| Crystal | Case | Theory | Remark | Result |
|---|---|---|---|---|
| amorphous-phase Ga2O3 | O atom (bonded to 3 Ga; 3.64 Å from the defect) at an O vacancy (charge +2; the missing O was bonded to 3 Ga; nearest metals Ga at 2.6 Å, Ga at 2.8 Å, Ga at 2.8 Å, Ga at 3.0 Å and Ga at 3.2 Å) | r²SCAN | such values missed their lab check; a learned potential made the glass | quadrupole coupling C_Q of ¹⁷O 4.68 MHz; field-gradient asymmetry η 0.69 |
| amorphous indium zinc oxide with an atomic In:Zn ratio of 1:1 | O atom (bonded to 2 In and 2 Zn; to 3 In and 1 Zn without the defect; 2.39 Å from the defect) at an O vacancy (charge 0; the missing O was bonded to 1 In and 3 Zn; nearest metals Zn at 1.5 Å, Zn at 1.7 Å, Zn at 1.7 Å, Zn at 2.7 Å and In at 3.0 Å) | HSE06 on r2SCAN geometries | such values missed their lab check; a learned potential made the glass; it may ionize in a larger cell; includes a lasting rearrangement of the glass | quadrupole coupling C_Q of ¹⁷O -2.45 MHz |